Calculated properties

## gaseous Co(acac)(C4H6)⁺, quartet, cation of: (acetylacetonato)(butadiene)cobalt
ωB97X-D3(BJ) results
remark: a ground state's spin is unsure
distance from the Co centre to the nearest ligand O atom: 1.854 Å
center-to-ligand d_max(Co–O): 1.876 Å
distance from the Co centre to the nearest ligand C atom: 2.290 Å
center-to-ligand d_max(Co–C): 2.442 Å
smallest C4H6-Co-O angle: 120 degrees
largest C4H6-Co-O angle: 141 degrees